{"formula": "Sb6Se2Te7", "sg": "Cm, monoclinic", "case": "nanosheet, 2-layer slab", "xc": "HSEsol", "remark": "doubtful", "electron affinity [eV]": 4.27}
{"formula": "Sn2Ge3C", "sg": "Imm2", "case": "(100) surface, 7.8 Å film", "xc": "r²SCAN", "electron affinity [eV]": 4.26}
{"formula": "MgCd4S5", "sg": "R3m", "case": "(11-20) surface, 6.2 Å film", "xc": "HSE", "electron affinity [eV]": 3.56}
{"formula": "barium zinc chloride BaZnCl4", "sg": "Pbcn, orthorhombic", "case": "(001) facet, film thickness 3.4 Å", "xc": "HSE12", "electron affinity [eV]": 2.26}
{"formula": "cadmium zinc sulfide CdZn2S3", "sg": "Cc, monoclinic", "case": "(010) facet, film thickness 17.6 Å", "xc": "SOGGA", "electron affinity [eV]": 4.07}
{"formula": "barium magnesium silicide BaMgSi", "sg": "Pnma, orthorhombic", "case": "(010) facet, film thickness 9.5 Å", "xc": "HSE", "electron affinity [eV]": 2.48}
{"formula": "Pb7S5Se2", "sg": "P-1", "case": "(100) surface, 8.2 Å film", "xc": "WC", "electron affinity [eV]": 3.58}
{"formula": "SnPtS2Se2", "case": "nanosheet", "xc": "HSE", "remark": "doubtful", "electron affinity [eV]": 4.31}
{"formula": "ytterbium bromide YbBr2", "sg": "Pnnm, orthorhombic", "case": "(001) facet, film thickness 10.6 Å", "xc": "r2SCAN+D4", "remark": "4f levels left out", "electron affinity [eV]": 1.92}
{"formula": "LaCrS3", "sg": "Pnma", "case": "(001) surface, 13.0 Å film", "xc": "GGA-PBEsol", "electron affinity [eV]": 4.45}
{"formula": "Cd5S2Se3 (100) surface", "sg": "I-4m2, tetragonal", "case": "film thickness 6.3 Å", "xc": "HSE", "electron affinity [eV]": 3.82}
{"formula": "PtSnSe", "case": "(100) film, about 9 Å thick, with Ge for the outermost Sn", "xc": "LDA", "electron affinity [eV]": 5.05}
{"formula": "RaGa2Br6", "case": "sheet", "xc": "HISS", "electron affinity [eV]": 2.87}
{"formula": "InGa3AlSb5", "sg": "Cm", "case": "(010) surface, 8.8 Å film", "xc": "HSE", "electron affinity [eV]": 3.76}
{"formula": "lithium scandium fluoride LiScF4", "sg": "I41/a, tetragonal", "case": "(001) facet, film thickness 12.5 Å", "xc": "HSE", "electron affinity [eV]": 2.33}
{"formula": "cesium silver fluoride Cs3AgF4", "sg": "Immm, orthorhombic", "case": "(100) facet, film thickness 6.0 Å", "xc": "r2SCAN+rVV10", "electron affinity [eV]": 1.61}
{"formula": "TeSe2", "case": "sulfur substituting for selenium in a sheet, site fraction 1/24", "xc": "HISS", "electron affinity [eV]": 3.55}
{"formula": "Ge4SSe3", "sg": "Cmc21, orthorhombic", "case": "nanosheet, 2-layer slab", "xc": "LDA", "remark": "doubtful", "electron affinity [eV]": 3.87}
{"formula": "BaGeAs2", "sg": "I-42d", "case": "(110) surface, 10.5 Å film", "xc": "r2SCAN+D3(BJ)-ATM", "electron affinity [eV]": 3.08}
{"formula": "Al2BAs3", "sg": "I-4m2", "case": "(100) surface, 7.5 Å film", "xc": "SCAN+rVV10", "electron affinity [eV]": 4.66}
{"formula": "potassium palladium hydride KPdH", "sg": "Cmcm, orthorhombic", "case": "(100) facet, film thickness 5.4 Å", "xc": "GGA-PBEsol", "electron affinity [eV]": 1.92}
{"formula": "Ba2HgO2Br2 (010) surface", "sg": "C2/m, monoclinic", "case": "film thickness 6.4 Å", "xc": "mBEEF", "electron affinity [eV]": 1.87}
{"formula": "In2BP3 (100) surface", "sg": "I-4m2, tetragonal", "case": "film thickness 3.7 Å", "xc": "HSE", "electron affinity [eV]": 3.70}
{"formula": "TlGeF2Br", "sg": "P21/m, monoclinic", "case": "nanosheet, 2-layer slab", "xc": "rVV10", "remark": "doubtful: the cell may not be fully relaxed", "electron affinity [eV]": 3.36}